Ru3 Ta5 [Cmmm, orthorhombic] | hybrid DFT (HSE06) | calculated E$_{gap}$ 0.0 eV
Ba1 Sr2 Zn1 [I4/mmm, tetragonal] | DFT (r2SCAN) (remark: without LO-TO splitting) | highest-frequency Γ mode without LO–TO splitting 108 cm-1
Nb1 Rh3 Ti2 [P4/mmm, tetragonal] | DFT (PBEsol) | resistivity–mean free path product in the basal plane 7.555 10⁻¹⁶ Ω m² | bulk resistivity × MFP, c direction 11.06 10⁻¹⁶ Ω m² | VRH Poisson's ratio 0.362 | longitudinal wave speed c$_{L}$ in a polycrystal 5.773 km/s | polycrystalline shear wave velocity 2.685 km/s | Debye temperature from elastic wave velocities 367.3 K
Ge1 Si1 V2 [P2$_{1}$, monoclinic] | PET-OMAD-S (machine-learned potential) | bulk modulus B 171 GPa
Br2 Li5 N1 [Immm, orthorhombic] | hybrid DFT (HSE06) | calculated lowest direct bandgap 3.571 eV
Al1 Cu1 Ni1 Zr1 [F$\bar{4}$3m, cubic], under biaxial strain of +0.75% in the (001) plane | rev-vdW-DF2 | cell volume per atom 15 Å^3/atom
Be1 Ge1 Mg1 Te4 [I$\bar{4}$, tetragonal] | hybrid DFT (HSE06) (remark: without LO-TO splitting) | highest-frequency Γ mode without LO–TO splitting 451 cm-1
N1 P3 Pt2 [P2$_{1}$, monoclinic] | hybrid DFT (HSE06) | formation energy -0.5 eV atom⁻¹
Be1 Cu2 Sn1 Te4 [I$\bar{4}$2m, tetragonal] | PET-OMAD-S (machine-learned potential) | cell volume per atom 26 Å^3/atom
Ni2AuIn2 [P3m1] | PET-OMat-S (machine-learned potential) | formation energy -0.2 eV atom⁻¹
chalcopyrite magnesium silicon phosphide, under uniaxial strain of +2% in the [110] direction | DD-r²SCANH | calculated lowest direct bandgap 2.125 eV; vs measured: unstrained MgSiP2 (chalcopyrite, I-42d): band gap 2.03 eV
Ba1 Ca2 Mg1 [Fm$\bar{3}$m, cubic] | vdW-DF3-opt2 | cell volume per atom 37 Å^3/atom